* intermetallic CrPt₆Cu (Fm3̄m, cubic), neutral chromium-on-copper antisite defect, periodic cell with 32 atoms: BEEF-vdW density of states within about 0.4 eV of the Fermi energy 1.190 states/eV per atom, spin polarization around the Fermi energy 29.51 %, maximum site-projected spin moment 2.835 μB
* beta′-Mg₉Si₅, gold incorporated on the magnesium sublattice (4-fold site), 1 out of 18: r²SCAN+SOC density of states within about 0.4 eV of the Fermi energy 0.209 states/eV per atom
* SnSTe (I4₁md, tetragonal), selenium incorporated on the tellurium sublattice, 1 out of 8: PBEsol+D3(BJ) density of states within about 0.4 eV of the Fermi energy 0.344 states/eV per atom
* Ti₂AlC MAX phase (P6₃/mmc, hexagonal): mTASK density of states within about 0.4 eV of the Fermi energy 0.314 states/eV per atom
* intermetallic Pd₂AuAgSn₄ (P3̄m1, trigonal), neutral carbon at an interstitial site, periodic cell with 32 atoms: HSE06 hybrid DFT density of states within about 0.4 eV of the Fermi energy 0.322 states/eV per atom
* HfPtSi (P21/m), neutral Pt interstitial, 36-atom cell: HSE06 hybrid DFT density of states within about 0.4 eV of the Fermi energy 0.238 states/eV per atom
* Co2Hf3Si4 (C2/m): HSEsol density of states within about 0.4 eV of the Fermi energy 0.388 states/eV per atom
* C54 titanium disilicide, tungsten incorporated on the silicon sublattice, 1 out of 24: r2SCAN meta-GGA density of states within about 0.4 eV of the Fermi energy 0.395 states/eV per atom